DFT results

Formula; Space group; Case; Method; Remark; Electrical resistivity at 300 K [micro-ohm cm]; measured
Rh₂PtIn; I4/mmm; -; PBEsol; -; 48.2; -
Mg2Hf4CN; P-3m1; on the lattice of Mg2Ti4CN; r2SCAN; -; 22.8; -
PtAg₂Cu; Cmmm; -; PBEsol; -; 3.5; -
Ta₂SiB; P6₃/mmc; lattice parameters set to Ta₂GaB values; PBEsol; -; 13.8; -
Ti2TaNbC4; P2/m; -; PBEsol; -; 15.5; -
NbZrCGe; P6̄m2; -; r2SCAN; -; 56.3; -
PdCuSb₂; P3̄m1; -; r2SCAN; -; 13.0; -
MgLaPdAg; R3m; -; PBEsol; -; 19.8; -
Ta₅TiCN₅; P3m1; -; PBEsol; -; 24.4; -
MgScSe2; R-3m; -; PBEsol; -; 40.5; -
TaInS₂; P6̄m2; -; r2SCAN; doubtful: two programs disagree under PBEsol; 44.3; -
Mg₂ScPd₂; C2/m; -; PBEsol; -; 17.3; -
Sr₂Zn₃; P3̄m1; -; PBEsol; -; 28.1; -
Y₂NiCuC; P4/mmm; -; r2SCAN; -; 23.3; -
Ti2PtIrCu2Al2; P-4m2; -; PBEsol; -; 85.7; -
Ti₂AlC; R3̄m; -; PBEsol; -; 15.5; Ti2AlC (P63/mmc): resistivity 22.7 μΩ cm (ceramic)
Ta₄Mo; R3̄m; -; r2SCAN; -; 19.5; -
CoNi₃Si₈; Cmmm; -; r2SCAN; -; 7.2; -
Au₄Ag; I4/mmm; -; PBEsol; -; 2.7; -
ordered IrAl₀.₅Ga₀.₅; Fm3̄m; -; PBEsol; -; 8.4; -
YTiNi₄Ga₂; P6̄m2; -; r2SCAN; -; 32.6; -
Ti2MoGe2Si4; C222; -; PBEsol; -; 17.7; -
MgRuIrGa; F4̄3m; lattice parameters set to MgRuIrSn values; r2SCAN; -; 22.2; -
CaAg₂La; Fm3̄m; lattice parameters set to CaMg₂La values; PBEsol; -; 43.8; -
Y2Pt3NiAl2; P3m1; -; r2SCAN; -; 20.6; -
In₂GaTe₂Se; P3̄m1; -; PBEsol; -; 23.8; -
Ti₄CoP; I422; -; PBEsol; doubtful; 180.6; -
AlHfZn; I4mm; -; PBEsol; -; 21.1; -
Ca2GaGe; Amm2; -; PBEsol; -; 39.1; -
LaPdZnGe2; I-4m2; -; PBEsol; -; 24.4; -
MgHfRuCu; F-43m; -; r2SCAN; -; 16.8; -
ScZrZn₆; P6̄m2; -; PBEsol; -; 26.6; -